Computed values

formula; symmetry; system; method; result
PdSeS(010) surface; No. 29; film thickness 17.1 Å; HSE06+D3(BJ)-ATM; ionization potential 4.66 eV
Cu₂InScO₄(11-20) surface; No. 164; film thickness 8.3 Å; DFT (PBE); CBM depth below vacuum 3.97 eV